Simulation summary

Formula, Symmetry, Case, lab value, Theory, Remark, Electron affinity (EA) [eV]
C, Fd-3m, "(110) surface, 18.9 Å film, hydrogen-capped", -, PBEsol, -, 1.0
CsI₃(001) surface, #62, 10.1 Å film, -, PBEsol, -, 4.0
SnPtSe4, C2/m, "sheet, 1 layer", -, vdW-DF, -, 5.0
LiGaSSe(100) surface, #31, 5.8 Å film, -, PBE, -, 3.7
R-Nb₂O₅(110) surface, -, 3.7 Å film, Nb2O5 (phase not stated): electron affinity 4.33 eV, HSE06@PBE, -, 3.4
SnBiSbS₄, #160, "two-dimensional (2D) nanosheet, 1 layer", -, rVV10, doubtful, 5.4
AlNbO4, Cmmm, "(010) surface, 6.5 Å film", -, PBE, -, 4.3
4H-SiC(10-10) surface, #186, "8.0 Å film, hydrogen-capped", -, LDA, -, 2.2
Si2GeN4, P21/m, "(010) surface, 4.4 Å film", -, PBE, -, 5.2
ScIn₂Cu₃O₆(010) surface, #12, 14.8 Å film, -, PW91, -, 3.6
CdCl₂, #166, "two-dimensional (2D) nanosheet, 2 layers", -, PBE+D3(BJ), -, 4.2
InS, #160, "two-dimensional (2D) nanosheet, 1 layer", -, HSE06@PBE, -, 4.3